First-principles data

At the PBEsol, with the gap widened to HSE06's level, orthorhombic TmOsH5 in Cmcm, no. 63 (remark: 4f levels left out) shows an ε_∞ (scissor-corrected to the HSE06 gap) of 7.3 and an ε_static (E_g widened to the HSE06 value) of 23.3. At the r2SCAN level, tetragonal ScHf2Ta4Nb8 in I4/m, no. 87 shows a crystallographic density D_x of 11.00 g/cc, an energy above the convex hull of competing phases of 65 meV per atom, a cohesive energy per atom of 6.59 eV/atom and a density of states at the Fermi level of 1.34 per eV per atom. At the r²SCAN, for the best-conducting or the mean polarisation level, cubic CoGaGe in F-43m, no. 216 (remark: above a zero of ε1 at 2.07 eV that is too damped to count) shows a ħω_p of the lowest plasmon (most conductive polarisation or polarisation average) of 17.75 eV. At the HSE06 with spin-orbit coupling where it matters level, tetragonal HgBeTe2 in I-42d, no. 122 (carriers: both) shows an effective mass of electrons of 0.19 m_e.